DFT results

Within rev-vdW-DF2, LuInCl6 (C2/c) is found to have a mean Lu-site bond distance (CN = 6) of 2.591 Å.
Within DFT-r2SCAN, La5LuSb6 (C2/m) is found to have a mean Lu-site bond distance (CN = 6) of 3.149 Å.